DFT results

Crystal, Space group, experimental value, Functional, Result
γ-AlTi, "P4/mmm, no. 123", -, optB86b-vdW, spin magnetic moment of Ti 0.00 Bohr magnetons
tetragonal As2Na2OTi2, "I4/mmm, no. 139", -, r²SCAN+D3, spin magnetic moment of Ti 0.47 Bohr magnetons
half-Heusler CoSbTi, -, -, r²SCAN+D3, spin magnetic moment of Ti 0.00 Bohr magnetons; spin magnetic moment of Co 0.00 Bohr magnetons
CsCl-type CoTi, -, -, PBE+D3, spin magnetic moment of Ti 0.01 Bohr magnetons; spin magnetic moment of Co 0.90 Bohr magnetons
Ti5Si3, P63/mcm, -, r²SCAN+rVV10, spin magnetic moment of Ti 0.00 Bohr magnetons
perovskite O3TiY, -, "ordered moment = 0.77 μB (powder, for Ti, low temperature, neutron diffraction)", r²SCAN+U, spin magnetic moment of Ti 0.68 Bohr magnetons
A15 AuTi3, -, -, HSE06, spin magnetic moment of Ti 0.53 Bohr magnetons
rhombohedral F3Ti, -, -, revTPSS, spin magnetic moment of Ti 0.72 Bohr magnetons
B2 NiTi, -, -, optB88-vdW, spin magnetic moment of Ti 0.00 Bohr magnetons; spin magnetic moment of Ni 0.00 Bohr magnetons
Ti5Ge3, P63/mcm, -, HSEsol, spin magnetic moment of Ti 0.00 Bohr magnetons
CsCl-type FeTi, -, -, PBE, spin magnetic moment of Ti 0.00 Bohr magnetons; spin magnetic moment of Fe 0.00 Bohr magnetons
B19 TiPd, Pmma, -, BLYP, spin magnetic moment of Ti 0.00 Bohr magnetons